{"compound": "SnGe2Si", "space_group": "I-42d", "method": "r2SCAN", "k²_max (thickness-shear mode) [%]": 0.0, "maximum e31,f of a clamped film [C m⁻²]": 0.04, "highest figure of merit for piezoelectric energy harvesting [GPa]": 0}
{"compound": "In₂Mg₃S₆", "space_group": "R3, rhombohedral", "method": "r²SCAN+rVV10 and r²SCAN", "k²_max (thickness-shear mode) [%]": 9.5, "maximum e31,f of a clamped film [C m⁻²]": 0.57, "highest figure of merit for piezoelectric energy harvesting [GPa]": 3.5}